Computed values

Formula & Symmetry & Case & Method & Result & measured \\
\hline
Zr5Sn3O & P63/mcm & (11-22) surface & the study of adsorption in HSE06+D4 (starting from r2SCAN's structures) & ΔE_H* (HSE06+D4) -1.34 eV & - \\
tetragonal barium titanium oxide(210) surface & - & against: Si & HSE06, as a correction to r2SCAN+rVV10 & ionisation energy calculated with HSE06 5.97 eV; E_vac − EC (HSE06) 2.66 eV & BaTiO3 (P4mm): electron affinity 3.82 eV \\